Compound  Case  Method  Remark  Transition level above valence band of GaN (-1/-2) [eV]  Transition level above valence band of GaN (-1/-3) [eV]  Transition level above valence band of GaN (-2/-3) [eV]
vacant N site near the boundary between Si3N4 and GaN(1-100)  0.5 Å into the GaN from interface 2, at a site bonded to 3 Ga + 1 Si  TASK  one site in one model; one charge is only metastable; the same calculation in HSE06 missed its lab check  3.82  3.78  3.74